Calculated properties

| compound | system | method | remark | result |
|---|---|---|---|---|
| non-crystalline Ga2O3 | reaction Ga-O + H2O → Ga-OH + H-O of one molecule with one Ga-O bond, one site picked for a low TS (d(Ga–O) = 1.93 Å, CN(attacked Ga) = 4 O, CN(leaving O) = 3 Ga, ∠Ga–O–Ga = 93° and 137° to the bond), product | r²SCAN+rVV10 | a learned potential made the glass; other bonds change too; the molecule falls apart with no barrier | Bader charge of the attacked Ga 1.97 e; Bader charge of the leaving O -1.32 e; Bader charge of the molecule's O -1.32 e; Bader charge of the transferred H 0.66 e |
| non-crystalline InGaZnO4 | reaction Ga-O + H2 → Ga-H + H-O of one molecule with one Ga-O bond, at one 2.11 Å bond picked as typical, with the attacked Ga bonded to 5 O, and the leaving O to 1 Zn, 2 In and 1 Ga at angles of 98°, 110° and 139° to the bond, at the transition state | r²SCAN+rVV10 | a learned potential made the glass; other bonds change too; reducing the cations instead may be far more favourable | Bader charge of the attacked Ga 1.90 e; Bader charge of the leaving O -1.24 e; Bader charge of the molecule's attacking H -0.09 e; Bader charge of the transferred H 0.06 e |